{"formula": "BiNaK2", "sg": "P6_3/mmc, hexagonal", "case": "under biaxial strain of -1% in the (0001) plane", "xc": "DFT (r2SCAN)", "lowest ω_opt(Γ) (< 0 if imaginary) [cm-1]": 32.59}
{"formula": "TiWC2", "sg": "Amm2, orthorhombic", "xc": "PET-OMat-S (machine-learned potential)", "lowest ω_opt(Γ) (< 0 if imaginary) [cm-1]": 139.8}